HSE06 hybrid DFT run on Li₃Bi₂ScS₆ [No. 12] finished: theoretical band-gap energy = 2.4 eV
r2SCAN meta-GGA run on Ba₂Cd(HPO₄)₂(H₂PO₄)₂ [No. 14] finished: pressure coefficient of the band gap dE_g/dP = 98.9 meV/GPa, theoretical volumetric deformation potential of the energy gap = -5.61 eV, theoretical V(∂Eg^dir/∂V) = -5.61 eV, bulk modulus of elasticity = 56.7 GPa
r²SCAN+rVV10 run on Nb₂WSeS₅ [No. 8] finished: real part of the dielectric constant at a wavelength of 633 nm = 10, Im(ε) at 633 nm = 0.98
r2SCAN meta-GGA run on Ca₈RhSn₂ [No. 12] finished: K0 = 31 GPa